First-principles data

We ran r²SCAN+rVV10 on BiLaSr (space group I4/mmm, No. 139) and found that its shear modulus is 24 GPa and its Young's modulus is 60 GPa. We ran r²SCAN+rVV10 on Hg3MoO6 (space group P-1, No. 2) and found that its shear modulus is 15 GPa and its Young's modulus is 40 GPa. When NiO8Ta2Zn2 (space group C2/c, No. 15) is calculated with r²SCAN+U, the shear modulus is 58 GPa and the Young's modulus is 156 GPa. We ran r2SCAN meta-GGA on AcAsO (space group P222_1, No. 17) and found that its shear modulus is 28 GPa and its Young's modulus is 73 GPa.